Simulation summary

Within r2SCAN meta-GGA, C_O with added H near the a-HfO2/a-In3GaZn2O8 interface (in the amorphous In3GaZn2O8, 0.5 Å away from interface 1) (remark: one site in one model; the defect moves or rebonds away from this site; the passivant doesn't stay bonded at the defect; not checked against measurements) is found to have a H binding energy with EF at the valence band edge of a-In3GaZn2O8 (free-atom reference, positive = bound) of 3.63 eV, an Eb(H) at EF = midgap of a-In3GaZn2O8 (vs. free H atom, Eb > 0 means bound) of 3.04 eV and a binding energy Eb referenced to an isolated H atom, positive for a bound state, for the Fermi level at the conduction band minimum of amorphous In3GaZn2O8 of 2.45 eV.
Within HSE06 on r2SCAN geometries, an O atom (of a hydroxyl; neighbours Zn at 2.05 Å (which has 4 O), Zn at 2.15 Å (4 O), In at 2.30 Å (5 O); H at 0.970 Å; 0.97 Å from the defect) at interstitial H (charge -1; as a hydroxyl; nearest metals Zn at 2.6 Å, Zn at 2.7 Å, Ga at 2.7 Å, In at 2.8 Å and Ga at 2.9 Å) in amorphous In-Ga-Zn oxide (In:Ga:Zn = 1:3:2) (remark: such values missed their lab check; a learned potential made the glass; metals trap two of the electrons, and in HSE06 such forms are almost never as stable as charge +1) is found to have a ¹⁷O quadrupole coupling C_Q (eQV_zz/h) of -5.27 MHz and an asymmetry ηQ of the quadrupole coupling tensor of 0.47.
Within BEEF-vdW on rev-vdW-DF2 geometries, an ordered monolayer of the sulfonic acid C4H10O3S (R-SO3H → RSO3* + ½ H2, R = butyl) on clean copper (100) surface (areal density 4.51 nm⁻², 2-molecule supercell) (remark: not checked against measurements) is found to have an energy change per molecule on reaction of the gas with the uncoated surface (negative if energy is released) of -1.23 eV and a surface work function prior to functionalisation of 4.73 eV.
The reaction O-H* + O-TiBr3* → (O)2TiBr2* + HBr (later ligand exchange; following O-H* + TiBr4 → O-TiBr3* + HBr; the grafted Ti is bonded to one O and one OH of the surface) on amorphous SiO2 with a surface OH concentration of 4.1 per nm² (lateral cell area of 1.45 nm²) was studied in ωB97M-V//r2SCAN+rVV10 with a CCSD(T) cluster correction (remark: not checked against measurements; one patch of a glass that a learned potential made), where its energy of reaction to the separated products equals 0.49 eV, its energy change of reaction up to the adsorbed products equals 0.18 eV and its E_des of the gaseous product equals 0.31 eV.
Within rev-vdW-DF2, a CH3CH(CH2)CH3 overlayer on Al-terminated D023-ZrAl3(110) (lateral cell area: 1.47 nm²) is found to have a surface work function at 0.7 adsorbates/nm² of 4.14 eV, a Bader net charge per adsorbed species (mean) at 0.7/nm² of -0.75 e, a surface work function at 1.4 adsorbates/nm² of 4.23 eV, a Bader net charge per adsorbed species (mean) at 1.4/nm² of -0.72 e, a surface work function at 2.0 adsorbates/nm² of 4.11 eV and a Bader net charge per adsorbed species (mean) at 2.0/nm² of -0.73 e.
An In atom (with a share of the trapped electrons; neighbours O at 2.15, 2.26, 2.27, 2.31 and 2.49 Å; nearest metal Zn at 2.87 Å; 2.91 Å from the defect) at interstitial H (charge -1; as a hydroxyl; nearest metals Zn at 2.3 Å, Zn at 2.4 Å, In at 2.5 Å, Zn at 2.7 Å and Ga at 2.8 Å) in a-InGaZnO (In:Ga:Zn = 5:1:3) was studied in LAK on r2SCAN geometries (remark: such values missed their lab check, which had only other elements; a learned potential made the glass; the structure isn't a minimum in HSE06; it may ionize in a larger cell; metals trap two of the electrons, and in HSE06 such forms are almost never as stable as charge +1; includes a lasting rearrangement of the glass; the sign means little, as η is near 1), where its ¹¹⁵In nuclear quadrupole coupling constant (C_Q) equals -247 MHz and its asymmetry ηQ of the quadrupole coupling tensor equals 0.94.
Within r2SCAN meta-GGA, ruthenium at the coincidence-lattice interface of molybdenum (110) with the nitrogen-terminated (0001) face of WC-type TaN (one solute atom per 1.05 nm², with TaN strained 1.4% and -0.7% to fit a 15:14 surface-cell match at 0.4° rotation) (remark: not checked against measurements; an idealized interface, with no sites tried inside the TaN) is found to have a min E_seg vs. substitutional solute in bulk Mo (E_seg < 0: segregation favored) of -0.65 eV.
Within RPBE, a 4-atom Pt cluster on the bare TiC(100) surface (no chemical reaction with the support) (remark: the same calculation in r2SCAN+rVV10 missed its lab check) is found to have an energy of the heaped or upright form relative to the flat-lying form of 0.08 eV.
The point defect Ru_Cd in zincblende cadmium(II) telluride (net spin moment: 0 μB for charge +2, 1 μB for charge +1) was studied in DD-r2SCAN (remark: such values missed their lab check), where its vertical PL energy, conduction band electron captured by the defect at q = +2 equals 1.21 eV, its Franck-Condon photoionization energy for electron release from charge +1 equals 1.78 eV and its E_abs for hole photoemission to the valence band from q = +2 (vertical) equals 0.59 eV.
gaseous Si(allyl)H3 (name: (allyl)silane) was studied in binary-encounter-Bethe (BEB) theory on G0W0 levels//ωB97X-D3(BJ) (remark: not checked against measurements), where its total electron-impact ionization cross section at 10 eV equals 0.0563 Å², its total electron-impact ionization cross section at 12 eV equals 0.371 Å², its total electron-impact ionization cross section at 15 eV equals 1.80 Å², its total electron-impact ionization cross section at 20 eV equals 4.78 Å², its total electron-impact ionization cross section at 30 eV equals 9.02 Å² and its total electron-impact ionization cross section at 50 eV equals 12.1 Å².
An O atom (bonded to 3 In and 1 Ga; 2.18 Å from the defect) at an O vacancy (charge +2; the missing O was bonded to 3 In and 1 Ga; nearest metals In at 2.0 Å, In at 2.1 Å, Ga at 2.3 Å, In at 2.5 Å and Ga at 3.3 Å) in amorphous indium-gallium oxide (1:1 In:Ga) was studied in r2SCAN meta-GGA (remark: such values missed their lab check; a learned potential made the glass), where its ¹⁷O quadrupole coupling C_Q (eQV_zz/h) equals 2.89 MHz and its asymmetry ηQ of the quadrupole coupling tensor equals 0.65.
the reaction Rh(CH2CHCH2)(CO)2* → Rh(CO)2* + CH2CHCH2* on Si-terminated MnP-type RhSi(011) (axes b < a < c) precovered with 7.6 Cl per nm² (lateral cell area: 1.58 nm²) was studied in harmonic transition-state theory on optB88-vdW//rev-vdW-DF2 (remark: the same calculation in rev-vdW-DF2 missed its lab check on clean surfaces' barriers; the barrier may be too high, as the path starts above the reactants' lowest state; the layer rearranges into a higher form than its reference, and a lower one may exist; may be too fast, as any rise to the separated fragments isn't counted), where its base-10 logarithm of the reaction probability per incident gas molecule at 300 °C, if not blocked by the layer equals -3.3.
A Zn atom (with a share of the trapped electrons; neighbours O at 1.94, 1.97 and 2.12 Å; nearest metal In at 2.64 Å; 4.17 Å from the defect) at interstitial H (charge -1; as a hydroxyl; nearest metals Zn at 2.2 Å, Zn at 2.4 Å, Zn at 2.5 Å, In at 2.7 Å and In at 2.7 Å) in amorphous indium-zinc oxide (1:2 In:Zn) was studied in LAK on r2SCAN geometries (remark: such values missed their lab check; a learned potential made the glass; metals trap two of the electrons, and in HSE06 such forms are almost never as stable as charge +1; includes a lasting rearrangement of the glass), where its C_Q(⁶⁷Zn) equals 22.9 MHz and its asymmetry ηQ of the quadrupole coupling tensor equals 0.36.
Within r2SCAN+rVV10, a shorted Rh(110)/t-HfO2(100) (P42/nmc)/Rh(110) capacitor (8 cation planes thick, clamped to the polar phase's lattice, pseudocubic indices, fourfold axis in the plane along the polar phase's long axis, fcc Rh strained to fit the film, abrupt single-domain model, at the narrower of its two interfaces) (remark: not checked against measurements; the film reconstructed here) is found to have an O(film)–Rh(electrode) contacts per unit interface area of 7.6 per nm², a minimum distance between O in the film and Rh in the electrode of 2.00 Å, an avg. contact length, film O to electrode Rh of 2.04 Å, a Hf(film)–Rh(electrode) contacts per unit interface area of 17.8 per nm², a minimum distance between Hf in the film and Rh in the electrode of 2.72 Å and an avg. contact length, film Hf to electrode Rh of 3.24 Å.
Within r2SCAN meta-GGA, a Ga atom (bonded to 4 O; 3.29 Å from the defect) at an O vacancy with one H 2.2 Å away (charge -1; as H on metal; the missing O was bonded to 2 In and 2 Ga; the metals nearest to the vacant site are In at 1.5 Å, Zn at 1.7 Å, In at 2.3 Å, Ga at 2.8 Å and Ga at 3.7 Å) in a-InGaZnO (In:Ga:Zn = 4:2:3) (remark: not checked against measurements; a learned potential made the glass; metals trap two of the electrons, and in HSE06 such forms are almost never as stable as charge +1; without the cell's charged background, about 0.2 eV higher per unit of positive charge; with the core hole its sign may differ) is found to have an initial-state chemical shift of the Ga 1s binding energy from its mean in the defect-free film of -0.27 eV and a change in the atom's initial-state Ga 1s binding energy on introducing the defect of -0.06 eV.
Within LC-ωPBE-D3(BJ)/SMD//B3LYP-D4, the aqueous cleavage of the Si-Si bond of SiF2-Si on an edge of a ten-atom cage cut from silicon and capped with H, as on a (100) face (a cluster model of silicon) by water (helped by NH3) (3 further explicit waters, etchant at 1 mol/L, associative path) (remark: this method missed its lab check) is found to have a Gibbs free energy of activation ΔG‡ at 25 °C for the greatest climb from the reactants or any previously reached minimum of 49.9 kJ mol⁻¹ and a log10(k_Eyring/s⁻¹) per bond at 25 °C with 1 mol/L etchant of 4.1.
The reaction SiH2(g) + H* → SiH3* (insertion in a surface bond) at a surface In atom on InN (0001) face covered with adsorbed hydrogen (θ(H) = 3/4, in-plane cell area 1.30 nm²) was studied in HSE06-D3(BJ)//r2SCAN+rVV10 (remark: not checked against measurements; a structure isn't fully relaxed), where its E_ads before reaction (negative = bound) equals -2.19 eV and its reaction energy for the lowest-energy site found, from separated reactants to product equals -3.23 eV.
Within rev-vdW-DF2, an ordered monolayer of the silanetriol C18H40O3Si (O-H* + R-Si(OH)3 → O-Si(OH)2R* + H2O, R = octadecyl) on hydroxylated monoclinic ZrO2(-111), with 4.5 bridging OH per nm² (2.25 molecules per nm², 1 per cell) (remark: not checked against measurements; the silanes aren't cross-linked; protons moved, so the layer isn't quite the equation's product; includes a rearrangement of the surface) is found to have an energy change per molecule on reaction of the gas with the uncoated surface (negative if energy is released) of -2.83 eV and a reaction energy per unit area relative to the uncoated surface and gas-phase molecules (negative = favorable) of -6.4 eV/nm².
a vacuum-separated ZrO2 (100) slab containing 6 cation planes and constructed from the non-centrosymmetric orthorhombic structure (space group Pca2_1) (polar axis c, 1×2 cell, bare, doped with 1 La for Zr and 1 F for O per 51 Å² cell, dopants in the middle layers) was studied in PBEsol on r2SCAN+rVV10 geometries (remark: not checked against measurements), where its E_sol(La), hexagonal La2O3 and HF consumed, monoclinic ZrO2 and H2O released equals -0.337 eV per La and its absolute difference in vacuum-level step between the doped and undoped films equals 0.25 eV.
the gas-phase abstraction reaction of WO2Cl2 with GeH3 to give WO2Cl and GeH3Cl was studied in transition-state theory with Eckart tunneling on r2SCAN-D4//ωB97X-D3(BJ) (remark: not checked against measurements; strong spin-orbit coupling is left out), where its common logarithm of the high-pressure limiting rate coefficient in cm³ molecule⁻¹ s⁻¹ at 100 °C equals -16.7, its common logarithm of the high-pressure limiting rate coefficient in cm³ molecule⁻¹ s⁻¹ at 200 °C equals -15.9, its common logarithm of the high-pressure limiting rate coefficient in cm³ molecule⁻¹ s⁻¹ at 300 °C equals -15.5 and its common logarithm of the high-pressure limiting rate coefficient in cm³ molecule⁻¹ s⁻¹ at 400 °C equals -15.1.
A Ga atom (bonded to 4 O; 3.59 Å from the defect) at an O vacancy (charge +2; the missing O was bonded to 3 Ga; nearest metals Ga at 2.4 Å, Ga at 2.7 Å, Ga at 2.8 Å, Ga at 3.0 Å and Ga at 3.0 Å) in amorphous Ga2O3 was studied in r2SCAN meta-GGA (remark: not checked against measurements; a learned potential made the glass; without the cell's charged background, about 0.2 eV higher per unit of positive charge; with the core hole its sign may differ), where its initial-state chemical shift of the Ga 1s binding energy from its mean in the defect-free film equals 0.49 eV and its change in the atom's initial-state Ga 1s binding energy on introducing the defect equals -0.06 eV.
Na on Al's site in alpha-Al2O3 (R-3c) (charge +1, spin 3/2, about C3 symmetry, nucleus: Al with 6 O at 1.81 to 2.03 Å, 1.88 Å from the atom with the most spin, mean of 3 alike) was studied in PBEsol on HSE06 geometries (remark: the ground state is unsure; the isotropic part lacks core polarization), where its ²⁷Al isotropic hyperfine coupling constant equals -6.22 MHz and its ²⁷Al anisotropic hyperfine constant b (A∥ = a + 2b) equals 0.20 MHz.
A Ga atom (neighbours O at 1.89, 1.94, 1.97 and 2.04 Å; H at 1.58 Å; nearest metal Ga at 2.96 Å; 1.58 Å from the defect) at interstitial H (charge -1; as H on metal; nearest metals Ga at 1.6 Å, Ga at 1.9 Å, Ga at 2.6 Å, Ga at 2.9 Å and Ga at 3.0 Å) in amorphous indium-gallium oxide (1:5 In:Ga) was studied in HSE06 ΔSCF on r2SCAN geometries (remark: not checked against measurements; a learned potential made the glass; usually not the lowest form at this charge; without the cell's charged background, about 0.2 eV higher per unit of positive charge), where its ΔBE(Ga 2p) relative to the Ga mean in the defect-free film equals 0.00 eV.
An In atom (bonded to 5 O; 3.95 Å from the defect) at an O vacancy (charge 0; the missing O was bonded to 1 In and 2 Ga; nearest metals Ga at 1.7 Å, Ga at 1.8 Å, In at 2.6 Å, In at 3.2 Å and Zn at 3.5 Å) in amorphous In-Ga-Zn oxide (In:Ga:Zn = 2:3:1) was studied in HSE06 on r2SCAN geometries (remark: such values missed their lab check, which had only other elements; a learned potential made the glass), where its ¹¹⁵In nuclear quadrupole coupling constant (C_Q) equals -261 MHz.
An O atom (bonded to 2 Ga and 1 Zn; 2.92 Å from the defect) at an O vacancy with one H 2.5 Å away (charge -1; as H on metal; the missing O was bonded to 1 Ga and 2 Zn; the metals nearest to the vacant site are Ga at 1.6 Å, Zn at 1.7 Å, Zn at 2.2 Å, Ga at 2.9 Å and Ga at 3.3 Å) in amorphous gallium-zinc oxide (1:1 Ga:Zn) was studied in HSE06 on r2SCAN geometries (remark: such values missed their lab check; a learned potential made the glass; metals trap two of the electrons; the sign means little, as η is near 1), where its ¹⁷O quadrupole coupling C_Q (eQV_zz/h) equals 4.45 MHz.
Nb diffusing by the vacancy mechanism in ZrC (zirconium(IV) carbide) (Fm-3m, cubic) (substitutional on the Zr site, paired with a Zr vacancy, chemical potentials limited by the elemental phases or spontaneous vacancy formation, competing compounds neglected) was studied in PBEsol on r2SCAN geometries (remark: the same calculation in r2SCAN missed its lab check; a lower path may be missing; may be too low, as another hop didn't converge; diffusion in real samples may be far faster), where its activation energy for diffusion including vacancy formation in the zirconium-rich limit equals 12.18 eV and its activation energy for diffusion including vacancy formation in the carbon-rich limit equals 11.21 eV.
Within optB86b-vdW on r2SCAN geometries, Os dissolved in Mo3Al (Pm-3n, cubic) (chemical-potential range limited by precipitation of the pure elements or by vacancies forming spontaneously, without other compounds as competing phases) (remark: the same calculation in r2SCAN missed its lab check; this route is in doubt) is found to have an activation energy for Mo-vacancy-mediated diffusion at equilibrium under Mo-rich conditions, referenced to the most stable site of 6.20 eV and an equilibrium activation energy Q for diffusion via Mo vacancies in the Al-rich limit, measured from its lowest-energy site of 5.90 eV.
aqueous-phase Si–Sb bond cleavage of SiH2(OH)–SbH2 by the NH2O⁻ anion (cluster model of Si doped with Sb) (3 added explicit waters, c(etchant) = 1 mol/L, along the associative path) was studied in r2SCAN-D4/SMD//B3LYP-D4 (remark: this method missed its lab check), where its Gibbs free energy of activation ΔG‡ at 25 °C for the greatest climb from the reactants or any previously reached minimum equals 34.0 kJ mol⁻¹ and its log10(k_Eyring/s⁻¹) per bond at 25 °C with 1 mol/L etchant equals 6.8.
The point defect Pt_Si in beta-carborundum (net spin moment: 2 μB for charge 0, 3 μB for charge -1) was studied in r2SCAN meta-GGA (remark: the spin is unsure), where its mass-weighted lattice relaxation ΔQ between the 0 and -1 charge states equals 0.70 amu^½ Å and its largest atom displacement on changing charge state, 0/-1 equals 0.05 Å.
The point defect Nb_C in Si2CN4 (silicon carbodiimide nitride) (Aea2, orthorhombic) was studied in DD-RSH-CAM (remark: less sure for a partly filled d or f shell; an unsure finite-size correction; the carriers may be the host's own; a charge may not be stable; this method missed its lab check), where its (3−/5−) CTL above the VBM equals 7.12 eV and its (3−/5−) CTL below the CBM equals 0.34 eV.
Within r2SCAN on r2SCAN+rVV10 geometries, a C atom (in a molecule with no bond to the surface; bonded to 3 H and C; one of 2 alike) of intact adsorbed Ru(EtCp)2 on amorphous Si3N4 surface with 4.3 NH2 and 4.3 NH groups per nm² (adsorbate coverage of 0.86 per nm²) (remark: one small patch, and a learned potential made the glass; the surface is metastable, as it has a lower form) is found to have a net Bader charge of the carbon atom in the ground state of 0.05 e, a Bader charge of C with the core hole (hole charge included) of -1.10 e, a number of electrons gained by the adsorbate on core-hole formation from Bader analysis, which overestimates the charge transfer of 0.06 and a highest minus lowest initial-state C 1s core-level shift (CLS) among like atoms of 0.14 eV.
Within LAK on r2SCAN geometries, O-substituted BAs (F-43m, As-site dopant fraction 3.12%, dopant concentration 1.1×10²¹ cm⁻³) (neutral dopants in a periodic supercell, undoped r2SCAN lattice parameters, C2v site symmetry, without SOC) (remark: not checked against measurements; another form is close in energy, and other methods may prefer it) is found to have an energy shift of the top of the valence band on doping, with the cores of the host atoms lined up of -0.082 eV, a retained spectral weight at the valence band maximum (VBM) of 73 %, an atom-projected weight of O at the valence band edge EV of 2.7 % and a difference in valence band edge energy between spin channels (minority minus majority) of -0.012 eV.